Calculated properties

tetragonal Sc2RuZn2 [#139] | DFT-PBEsol | lowest optical phonon at the zone centre (negative if imaginary) 111.6 cm⁻¹
Mo2OsTe4 [P-1] | mBEEF | electron effective mass 0.74 m_e
monoclinic Ba2Sc2CuAgSe6 [#6] | HSEsol | calculated band gap 1.36 eV
Li3Ce2C4O12F [P63/mmc] | SevenNet-0 (machine-learned potential) | volume 11.3 Å³/atom
orthorhombic Zr4AlIn [#38] | r2SCAN+SOC | density of states within about 0.4 eV of the Fermi level 0.884 states/eV per atom
triclinic Mo3ReS6Te2 [#1], I dopant on a S site (IS) (site 6 of 6), 1/12 substitution | HSE06+D3(BJ) (remark: doubtful: it includes the strain energy of another functional's geometry) | substitution energy 1.47 eV
MgTiO3 [P-1], (001) surface, 10.1 Å film | DFT-PBEsol | electron affinity 3.56 eV
monoclinic AuClF [#15] | HSE06+D3(BJ) | calculated band gap 0.00 eV
monoclinic Y2NiF8 (110) surface [#12], 11.0 Å thick film | r2SCAN+rVV10 | magnetic moment 0.18 μB/atom
hexagonal Zr4GeC2As (11-20) surface [#187], 6.7 Å thick film | DFT-PBEsol | density of states within about 0.2 eV of the Fermi level 0.504 states/eV per atom
tetragonal CaTa2Ru3 [#123] | r2SCAN+SOC | volume 17.2 Å³/atom
orthorhombic YGe (100) surface [#62], 3.9 Å thick film | HSEsol | density of states within about 0.2 eV of the Fermi level 0.840 states/eV per atom